DFT results

Compound & Space group & Case & Theory & Remark & Result \\
\hline
Ru & P6$_3$/mmc & impurity-diffusion jump of one indium atom into a neighboring ruthenium vacancy, 2.7 Å jump with fractional vector 1, 1, 0 & r2SCAN & not checked against measurements & energy barrier 0.96 eV \\
cluster of 6 Mo atoms on α-cristobalite SiO$_2$(101) with 4.9 surface F per nm² & - & - & r2SCAN+rVV10 & this method missed its lab check; reactions weren't searched for, so a lower one may exist & energy of a form that breaks surface bonds, relative to the lowest intact form -0.83 eV \\
Ir & - & $\mathrm{Ru_{Ir}}$ center & RPBE & the same calculation in PBEsol missed its lab check & isotropic principal value of the elastic dipole (positive if it expands the crystal) -1.6 eV \\
Cl-passivated Si(100)-2×1 with each dimer atom bonded to one Cl & - & Si2H6 adsorbed, 1.18 nm² cell, gas at 10 Pa & transition-state theory on optB88-vdW//r2SCAN+rVV10 & not checked against measurements; a lower, reacted state exists & log10 of the equilibrium fractional coverage by the intact molecule, ignoring reactions (250 °C) -8.2 \\
TiN & Fm-3m & cleavage on the (311) plane, cut between atomic planes 0.64 Å apart, with N outermost on one side and Ti on the other & r2SCAN+rVV10 on r2SCAN geometries & not checked against measurements; r2SCAN probably overstates the clean faces' magnetism & relaxed work of separation (both faces together, in the 1×1 cell) 5.95 J/m²; rigid work of separation (both faces together, unrelaxed) 7.48 J/m²; peak traction (in rigid separation, estimated at r2SCAN's peak opening) 46.5 GPa \\
gaseous Ru(C4H6)(CO)2⁺ & - & cation of: (butadiene)dicarbonylruthenium & ωB97M-V//ωB97X-D3(BJ) & - & ground-state spin multiplicity 2 \\
perovskite SrTiO$_3$:Sn (4 Sn_Ti per 8 f.u.) & - & one quasi-random cell, stress-free & PBEsol & not checked against measurements & energy relative to 0.5 perovskite SrTiO3 + 0.5 perovskite SrSnO3 47.4 meV per formula unit \\
gas-phase reaction SnCl3(OAc) → SnCl3 + OAc & - & - & r2SCAN-D4//PBE0-D3(BJ) & not checked against measurements & bond dissociation enthalpy at 298 K 317.4 kJ/mol \\
Cu_6 on a bare (110)-oriented rutile TiO$_2$ substrate & - & unreacted with the surface & rev-vdW-DF2 & the same calculation in r2SCAN+rVV10 missed its lab check; depends on the slab's thickness & energy of the heaped or upright form less the flat-lying form -0.18 eV \\
chlorine substituting for oxygen in amorphous indium gallium zinc oxide (In:Ga:Zn = 1:3:6) & - & charge -1, as a chloride ion, with two electrons trapped near it, with Cl bonded to Ga at 2.38 Å, Zn at 2.71 Å & r2SCAN & a learned potential made the glass; in a larger cell the conduction band may take its electrons & highest harmonic wavenumber of the defect's atoms, with the host held 241 cm-1; Bader charge of that Cl -0.69 e \\
anatase-phase TiO$_2$ with 1 Ca substituted for Ti and 1 O atom removed in a cell of 16 formula units & - & lowest arrangement found, stress-free, space group Pm, the ideal anatase cell's axes a ≤ b, single domain at 0 K and fixed strain & r2SCAN+rVV10 with PBEsol's Born charges and ε∞ & this method missed its lab check; functionals give different space groups; the cell is polar, so this may be a frozen ferroelectric's response & mean static permittivity 44.1; static permittivity along a 54.3; static permittivity along b 53.4; static permittivity along c 24.6 \\
ZrNi$_2$Si$_2$ & I4/mmm & (111) top surface, current in that plane and perpendicular to [1-10], single crystal with fully diffuse surfaces & r2SCAN + a Boltzmann size-effect model & not checked against measurements; its bulk resistivity comes from a calculation that missed its lab check & square-wire resistivity at 295 K (5 nm wide) 22.6 μΩ cm; square-wire resistivity at 295 K (10 nm wide) 15.7 μΩ cm; square-wire resistivity at 295 K (20 nm wide) 12.3 μΩ cm \\
bixbyite In$_2$O$_3$ & Ia$\bar{3}$ & $\mathrm{F_{i}}$ center, in its lowest form at each charge & DD-r2SCAN & not checked against measurements & transition level above valence band (0/-1) 1.51 eV; pressure coefficient of the transition level's height above the valence band (0/-1) -10 meV/GPa; pressure coefficient of the transition level's depth below the conduction band (0/-1) 45 meV/GPa \\
a-InGaO (In:Ga = 1:2) & - & O atom (bonded to 1 In and 2 Ga; 3.87 Å from the defect) at an O vacancy (charge +2; the missing O was bonded to 4 Ga; nearest metals Ga at 2.1 Å, Ga at 2.1 Å, Ga at 2.1 Å, Ga at 2.2 Å and Ga at 3.3 Å) & HSE06 on r2SCAN geometries & such values missed their lab check; a learned potential made the glass & quadrupole coupling C_Q of ¹⁷O 5.51 MHz \\
the aqueous conversion of [InCl3(H2O)3] (distorted octahedral, singlet) to [InCl3(H2O)] (tetrahedral, singlet) & - & balanced by liquid water & r2SCAN-D4/SMD//B3LYP-D4 with no outer waters & not checked against measurements & standard Gibbs energy change at 25 °C 18.8 kJ/mol \\
aq. reaction producing TiF$_4$ + Ti(OH)$_4$ from HF + Ti(OH)$_3$(OTiF$_3$) & - & undissociated molecules at 1 mol/L in pure water, no explicit solvent & LC-ωPBE-D3(BJ)/SMD//B3LYP-D4 & checked against only a few measurements; the continuum hydrates HF too weakly & Gibbs energy of reaction at 25 °C -13.9 kJ/mol \\